Simulation summary

Compound & Symmetry & System & Theory & Average volume per atom [Å^3/atom] \\
\hline
W2Sn2S5Te3 & P3m1, no. 156 & under biaxial strain of +0.5% in the (0001) plane & r2SCAN+D3(BJ) & 22.9 \\